r2SCAN run on Cu4 Ga1 La2 Zn3 (space group P-4m2, tetragonal) finished: absorptive part of the interband relative permittivity at 3 eV = 6.5, absorptive part of the interband relative permittivity at 5 eV = 6.2
r2SCAN run on Ge2 Mg7 Pt1 (space group P3m1, trigonal) finished: absorptive part of the interband relative permittivity at 0.5 eV = 26, absorptive part of the interband relative permittivity at 0.75 eV = 25, absorptive part of the interband relative permittivity at 1 eV = 17, absorptive part of the interband relative permittivity at 1.25 eV = 10, absorptive part of the interband relative permittivity at 1.5 eV = 10, absorptive part of the interband relative permittivity at 2 eV = 14
r²SCAN+U run on Am2 Np1 O6 (space group P-3m1, trigonal) finished: absorptive part of the interband relative permittivity at 3 eV = 0.94, absorptive part of the interband relative permittivity at 5 eV = 4.0
r2SCAN run on Au1 Ga4 Pt1 (space group P4/mmm, tetragonal) finished: absorptive part of the interband relative permittivity at 0.5 eV = 55, absorptive part of the interband relative permittivity at 0.75 eV = 31, absorptive part of the interband relative permittivity at 1 eV = 22, absorptive part of the interband relative permittivity at 1.25 eV = 17, absorptive part of the interband relative permittivity at 1.5 eV = 12, absorptive part of the interband relative permittivity at 2 eV = 8.8
r2SCAN run on Au1 Cu1 Ta1 Ti1 (space group P4mm, tetragonal) finished: absorptive part of the interband relative permittivity at 3 eV = 16, absorptive part of the interband relative permittivity at 5 eV = 9.6
r²SCAN+U run on cubic BaFeO3 (space group Pm-3m, cubic) finished: absorptive part of the interband relative permittivity at 0.5 eV = 7.4, absorptive part of the interband relative permittivity at 0.75 eV = 7.8, absorptive part of the interband relative permittivity at 1 eV = 8.8, absorptive part of the interband relative permittivity at 1.25 eV = 5.2, absorptive part of the interband relative permittivity at 1.5 eV = 6.4, absorptive part of the interband relative permittivity at 2 eV = 5.7
r2SCAN run on Zr3In3Al2 (space group P-62m) finished: absorptive part of the interband relative permittivity at 0.5 eV = 35, absorptive part of the interband relative permittivity at 0.75 eV = 29, absorptive part of the interband relative permittivity at 1 eV = 35, absorptive part of the interband relative permittivity at 1.25 eV = 27, absorptive part of the interband relative permittivity at 1.5 eV = 24, absorptive part of the interband relative permittivity at 2 eV = 20
r²SCAN+rVV10 run on Ca2 Se3 Y1 (space group Immm, orthorhombic) finished: absorptive part of the interband relative permittivity at 0.5 eV = 0.49, absorptive part of the interband relative permittivity at 0.75 eV = 0.16, absorptive part of the interband relative permittivity at 1 eV = 2.7, absorptive part of the interband relative permittivity at 1.25 eV = 1.4, absorptive part of the interband relative permittivity at 1.5 eV = 0.85, absorptive part of the interband relative permittivity at 2 eV = 0.50
r2SCAN run on P1 Sb1 Sc4 Se2 (space group P2/m, monoclinic) finished: absorptive part of the interband relative permittivity at 0.5 eV = 6.7, absorptive part of the interband relative permittivity at 0.75 eV = 3.1, absorptive part of the interband relative permittivity at 1 eV = 11, absorptive part of the interband relative permittivity at 1.25 eV = 7.4, absorptive part of the interband relative permittivity at 1.5 eV = 7.6, absorptive part of the interband relative permittivity at 2 eV = 8.1
r2SCAN run on Mo4 Ta1 (space group I4/mmm, tetragonal) finished: absorptive part of the interband relative permittivity at 3 eV = 23, absorptive part of the interband relative permittivity at 5 eV = 20
r²SCAN+rVV10 run on La2 Sr1 Te3 (space group Immm, orthorhombic) finished: absorptive part of the interband relative permittivity at 3 eV = 1.9, absorptive part of the interband relative permittivity at 5 eV = 8.4
r2SCAN run on rock salt terbium monoselenide finished: absorptive part of the interband relative permittivity at 3 eV = 1.3, absorptive part of the interband relative permittivity at 5 eV = 5.9
r2SCAN run on Ca2 N5 W2 (space group C2/m, monoclinic) finished: absorptive part of the interband relative permittivity at 3 eV = 4.7, absorptive part of the interband relative permittivity at 5 eV = 6.3
r2SCAN run on Ca2 Ga4 Ir3 Ru1 (space group P-4m2, tetragonal) finished: absorptive part of the interband relative permittivity at 0.5 eV = 57, absorptive part of the interband relative permittivity at 0.75 eV = 50, absorptive part of the interband relative permittivity at 1 eV = 40, absorptive part of the interband relative permittivity at 1.25 eV = 34, absorptive part of the interband relative permittivity at 1.5 eV = 29, absorptive part of the interband relative permittivity at 2 eV = 22
r2SCAN run on Au1 Nb3 Ta2 (space group P4/mmm, tetragonal) finished: absorptive part of the interband relative permittivity at 0.5 eV = 118, absorptive part of the interband relative permittivity at 0.75 eV = 71, absorptive part of the interband relative permittivity at 1 eV = 51, absorptive part of the interband relative permittivity at 1.25 eV = 37, absorptive part of the interband relative permittivity at 1.5 eV = 26, absorptive part of the interband relative permittivity at 2 eV = 18
r2SCAN run on Ba4 Pd3 Zn1 (space group Pmm2, orthorhombic) finished: absorptive part of the interband relative permittivity at 0.5 eV = 41, absorptive part of the interband relative permittivity at 0.75 eV = 21, absorptive part of the interband relative permittivity at 1 eV = 15, absorptive part of the interband relative permittivity at 1.25 eV = 17, absorptive part of the interband relative permittivity at 1.5 eV = 17, absorptive part of the interband relative permittivity at 2 eV = 10
r2SCAN run on BaAg2P2 (space group I4/mmm) finished: absorptive part of the interband relative permittivity at 0.5 eV = 12, absorptive part of the interband relative permittivity at 0.75 eV = 10, absorptive part of the interband relative permittivity at 1 eV = 8.9, absorptive part of the interband relative permittivity at 1.25 eV = 8.5, absorptive part of the interband relative permittivity at 1.5 eV = 11, absorptive part of the interband relative permittivity at 2 eV = 12
r2SCAN run on Mo2P (dimolybdenum phosphide) (space group P2_1/m, monoclinic) finished: absorptive part of the interband relative permittivity at 0.5 eV = 51, absorptive part of the interband relative permittivity at 0.75 eV = 32, absorptive part of the interband relative permittivity at 1 eV = 25, absorptive part of the interband relative permittivity at 1.25 eV = 28, absorptive part of the interband relative permittivity at 1.5 eV = 31, absorptive part of the interband relative permittivity at 2 eV = 33
r2SCAN run on As1 Ba5 Ga5 (space group P-6m2, hexagonal) finished: absorptive part of the interband relative permittivity at 0.5 eV = 16, absorptive part of the interband relative permittivity at 0.75 eV = 11, absorptive part of the interband relative permittivity at 1 eV = 19, absorptive part of the interband relative permittivity at 1.25 eV = 25, absorptive part of the interband relative permittivity at 1.5 eV = 29, absorptive part of the interband relative permittivity at 2 eV = 18
r2SCAN run on Cu3 Ga8 Pt2 (space group Cmmm, orthorhombic) finished: absorptive part of the interband relative permittivity at 0.5 eV = 70, absorptive part of the interband relative permittivity at 0.75 eV = 63, absorptive part of the interband relative permittivity at 1 eV = 40, absorptive part of the interband relative permittivity at 1.25 eV = 29, absorptive part of the interband relative permittivity at 1.5 eV = 26, absorptive part of the interband relative permittivity at 2 eV = 22
r2SCAN run on Sr4AlGe3 (space group Pmm2) finished: absorptive part of the interband relative permittivity at 0.5 eV = 7.0, absorptive part of the interband relative permittivity at 0.75 eV = 8.2, absorptive part of the interband relative permittivity at 1 eV = 8.0, absorptive part of the interband relative permittivity at 1.25 eV = 9.4, absorptive part of the interband relative permittivity at 1.5 eV = 9.4, absorptive part of the interband relative permittivity at 2 eV = 11
r2SCAN run on Au3 Cu8 Sc1 (space group P3m1, trigonal) finished: absorptive part of the interband relative permittivity at 0.5 eV = 136, absorptive part of the interband relative permittivity at 0.75 eV = 86, absorptive part of the interband relative permittivity at 1 eV = 51, absorptive part of the interband relative permittivity at 1.25 eV = 31, absorptive part of the interband relative permittivity at 1.5 eV = 21, absorptive part of the interband relative permittivity at 2 eV = 16
r2SCAN run on Ir2 Mg2 Ru1 Sc5 (space group P4/mbm, tetragonal) finished: absorptive part of the interband relative permittivity at 0.5 eV = 96, absorptive part of the interband relative permittivity at 0.75 eV = 61, absorptive part of the interband relative permittivity at 1 eV = 39, absorptive part of the interband relative permittivity at 1.25 eV = 26, absorptive part of the interband relative permittivity at 1.5 eV = 25, absorptive part of the interband relative permittivity at 2 eV = 18
r2SCAN run on Ge2 La3 Si4 (space group C2/m, monoclinic) finished: absorptive part of the interband relative permittivity at 3 eV = 10, absorptive part of the interband relative permittivity at 5 eV = 7.4
r2SCAN run on In1 Pd1 Sc2 (space group P4/mmm, tetragonal) finished: absorptive part of the interband relative permittivity at 3 eV = 9.3, absorptive part of the interband relative permittivity at 5 eV = 13
r2SCAN run on Mg23 Y6 (space group Fm-3m, cubic) finished: absorptive part of the interband relative permittivity at 0.5 eV = 108, absorptive part of the interband relative permittivity at 0.75 eV = 90, absorptive part of the interband relative permittivity at 1 eV = 58, absorptive part of the interband relative permittivity at 1.25 eV = 40, absorptive part of the interband relative permittivity at 1.5 eV = 27, absorptive part of the interband relative permittivity at 2 eV = 21
r2SCAN run on Ag1 Ca2 Cu4 Ga3 (space group P-4m2, tetragonal) finished: absorptive part of the interband relative permittivity at 3 eV = 5.0, absorptive part of the interband relative permittivity at 5 eV = 5.1
r2SCAN run on Bi1 In1 Rh1 (space group F-43m, cubic) finished: absorptive part of the interband relative permittivity at 0.5 eV = 34, absorptive part of the interband relative permittivity at 0.75 eV = 18, absorptive part of the interband relative permittivity at 1 eV = 20, absorptive part of the interband relative permittivity at 1.25 eV = 25, absorptive part of the interband relative permittivity at 1.5 eV = 23, absorptive part of the interband relative permittivity at 2 eV = 24
r2SCAN run on La3 Pd3 Zn1 (space group Cmcm, orthorhombic) finished: absorptive part of the interband relative permittivity at 0.5 eV = 71, absorptive part of the interband relative permittivity at 0.75 eV = 54, absorptive part of the interband relative permittivity at 1 eV = 45, absorptive part of the interband relative permittivity at 1.25 eV = 34, absorptive part of the interband relative permittivity at 1.5 eV = 24, absorptive part of the interband relative permittivity at 2 eV = 14
r2SCAN run on V2W3Mo4 (space group P-3m1) finished: absorptive part of the interband relative permittivity at 3 eV = 21, absorptive part of the interband relative permittivity at 5 eV = 22
r2SCAN run on Ti3TaNi12 (space group P4/mmm) finished: absorptive part of the interband relative permittivity at 3 eV = 25, absorptive part of the interband relative permittivity at 5 eV = 7.4
r2SCAN run on La2 Rh2 Zn3 (space group C2/m, monoclinic) finished: absorptive part of the interband relative permittivity at 3 eV = 15, absorptive part of the interband relative permittivity at 5 eV = 7.7